DFT results

At the EAM (force field) level, h-Al2Ti (biaxially strained by -1.2% in the (001) plane) shows an energy relative to the unstrained cell of 2.868 meV/atom and a mean in-plane stress, positive in tension of -2.367 GPa. At the PET-MAD-S 1.6 (machine-learned potential) level, Mg3S3SeZn [Pmm2, no. 25] (biaxially strained by -1% in the (001) plane) shows an energy relative to the unstrained cell of 0.889 meV/atom and a mean in-plane stress, positive in tension of -0.627 GPa. At the PET-MAD-S 1.6 (machine-learned potential) level, NiRu2 [P4/nmm, no. 129] (+2% (100) biaxial strain, out-of-plane dimension fixed) shows an energy relative to the unstrained cell of 16.79 meV/atom and a mean in-plane stress, positive in tension of 10.25 GPa. At the MACE-MPA-0 (machine-learned potential) level, LiNiO2 [C2/m, no. 12] (biaxially strained by +1.5% in the (100) plane) shows an energy relative to the unstrained cell of 2.977 meV/atom and a mean in-plane stress, positive in tension of 3.534 GPa. According to PET-OMat-S (machine-learned potential), CoPdSe2 [R-3m, no. 166] (biaxially strained by -2.4% in the (0001) plane) has an energy relative to the unstrained cell of 7.126 meV/atom and a mean in-plane stress, positive in tension of -2.904 GPa. According to PET-OMat-S (machine-learned potential), Al2SeS [Pmn21] (-0.8% uniaxial strain along [100]) has an energy relative to the unstrained cell of 0.443 meV/atom and a uniaxial stress, positive in tension of -0.681 GPa. According to PET-OMat-S (machine-learned potential), TiCoGe [P-62m] (+2.4% biaxial strain in the (11-20) plane) has an energy relative to the unstrained cell of 12.21 meV/atom and a mean in-plane stress, positive in tension of 5.699 GPa. At the PBEsol level, O3PbZr [Amm2, no. 38] (biaxially strained by -3% in the (100) plane) shows an energy relative to the unstrained cell of 23.93 meV/atom and a mean in-plane stress, positive in tension of -9.538 GPa. At the PET-MAD-S 1.6 (machine-learned potential) level, alpha-NaO3V [C2/c, no. 15] (biaxially strained by +1% in the (001) plane) shows an energy relative to the unstrained cell of 0.525 meV/atom and a mean in-plane stress, positive in tension of 0.573 GPa. At the PET-OMat-S (machine-learned potential) level, K2NiO2 [I4/mmm, no. 139] (biaxially strained by -2% in the (001) plane) shows an energy relative to the unstrained cell of 2.643 meV/atom and a mean in-plane stress, positive in tension of -1.094 GPa. At the SevenNet-0+D3(BJ) (machine-learned potential) level, S2W [P6_3/mmc, no. 194] (biaxially strained by +1.5% in the (0001) plane) shows an energy relative to the unstrained cell of 6.728 meV/atom and a mean in-plane stress, positive in tension of 4.026 GPa. At the MACE-MPA-0 (machine-learned potential) level, MnNi3 [Pm-3m] (+1.6% biaxial strain in the (110) plane, other dimensions held) shows an energy relative to the unstrained cell of 8.043 meV/atom and a mean in-plane stress, positive in tension of 6.726 GPa. According to LDA, CaTiSiO5 [C2/c] (+3% biaxial strain in the (100) plane) has an energy relative to the unstrained cell of 21.74 meV/atom and a mean in-plane stress, positive in tension of 9.847 GPa. At the PBE level, AsGa2Sb [P3m1, no. 156] (biaxially strained by +3% in the (0001) plane) shows an energy relative to the unstrained cell of 16.83 meV/atom and a mean in-plane stress, positive in tension of 3.132 GPa. According to SevenNet-0 (machine-learned potential), BaCaSi4 [C222_1, no. 20] (+2.25% (010) biaxial strain, out-of-plane dimension fixed) has an energy relative to the unstrained cell of 8.047 meV/atom and a mean in-plane stress, positive in tension of 2.298 GPa. At the PBE level, AlGaNP [Pmm2, no. 25] (biaxially strained by -0.5% in the (001) plane) shows an energy relative to the unstrained cell of 0.442 meV/atom and a mean in-plane stress, positive in tension of -0.866 GPa.